Calculated properties

Q: What does optB88-vdW on rev-vdW-DF2 geometries give for an ordered monolayer of the sulfonic acid C8H18O3S (R-SO3H → RSO3* + H*, R = octyl, H* on a surface anion) on bare wurtzite ZnO(101̄0) (grafting density 3.98 molecules/nm², 2 per simulation cell) (remark: this kind of calculation missed its lab check; such changes were mostly too negative)?
A: The change in work function on coating (the step in the vacuum level, with no band bending) is -0.11 eV.

Task: estimate the r2SCAN+rVV10 result for SiH₃(NiPr₂) on an aminated monoclinic HfO₂(001) slab with 3.8 bridging NH₂ and 3.8 bridging OH per nm² (molecular adsorption, coverage 0.95 nm⁻²) (remark: not checked against measurements; the surface is metastable, as it has a lower form).
Answer: adsorption energy (negative if bound) -0.74 eV

Q: What does r2SCAN+rVV10 give for monoclinic (P21/c) Hf0.5Zr0.5O2 with Zn on 3.12% of the cation sites and compensating vacancies on 1.56% of the O sites (clamped to the polar phase's (111) plane at 0% biaxial strain, in its own lowest orientation, one quasi-random Zr16Hf15ZnO63 cell) (remark: the monoclinic phase is strongly distorted)?
A: The mean bond length of Zn is 2.085 Å.

Task: estimate the r2SCAN result for a Ca–H defect pair (Ca_Al–Hᵢ) in wurtzite AlN (C1 geometry, q = +1).
Answer: bond length H-N (at the defect) 1.023 Å, distance H···N (to the nearest acceptor that the defect's H faces) 2.11 Å and net spin moment 1 μB

Q: What does PBEsol (partly with r2SCAN force constants) + T-matrix and Boltzmann transport give for a Si interstitial (Siᵢ) in monoclinic Ga₂O₃ (charge state +4, free-carrier scattering neglected, directionally averaged) (remark: the same calculation in r2SCAN missed its lab check on dopants that give free carriers; the defect's scattering is probably a little low; rough, as a distortion around the defect is nearly unstable)?
A: The lattice thermal conductivity at 300 K (1e17 defects/cm³) is 16.9 W/(m K), the lattice thermal conductivity at 300 K (1e18 defects/cm³) is 16.6 W/(m K), the lattice thermal conductivity at 300 K (1e19 defects/cm³) is 14.6 W/(m K), the lattice thermal conductivity at 300 K (1e20 defects/cm³) is 8.59 W/(m K) and the lattice thermal conductivity at 300 K (1e21 defects/cm³) is 3.37 W/(m K).

Q: What does HSE06 on r2SCAN geometries give for an O atom (bonded to 2 Ga and 1 Zn; 3.82 Å from the defect) at interstitial H (charge +1; as a hydroxyl; nearest metals Ga at 2.5 Å, Ga at 2.5 Å, Ga at 2.8 Å, Zn at 3.1 Å and Zn at 3.3 Å) in amorphous Ga-Zn oxide (Ga:Zn = 5:1) (remark: such values missed their lab check; a learned potential made the glass)?
A: The quadrupole coupling C_Q of ¹⁷O is 3.82 MHz.

Q: What does PBEsol on HSE06 geometries give for a S–O defect pair (S_Ge–Oᵢ) in diamond-cubic Ge (at the measured lattice, charge +1, spin 1/2, about C1 symmetry, nucleus: Ge with 4 Ge at 2.43 to 2.45 Å, 2.43 Å from the atom with the most spin)?
A: The net spin on the atom (in its Voronoi cell) is 0.029 electrons.

Q: What does TASK on r2SCAN geometries give for F-43m SiGe containing 3.7×10²⁰ cm⁻³ of O_Si defects (1.56% of Si sites) (ordered alloy host, periodically repeated neutral impurities of 3m point symmetry, r2SCAN lattice of the dopant-free host, spin-orbit coupling not included) (remark: not checked against measurements; another form is close in energy, and other methods may prefer it)?
A: The band velocity relative to the undoped band's (corrected for the array's band folding, conduction band, at the level that one electron per dopant would reach) is 0.90, the spectral weight kept by the unfolded band (conduction band, at the level that one electron per dopant would reach) is 84 %, the share of the band on O (conduction band, at the level that one electron per dopant would reach) is 1.3 % and the share of the band on the replaced atom before doping (conduction band, at the level that one electron per dopant would reach) is 0.7 %.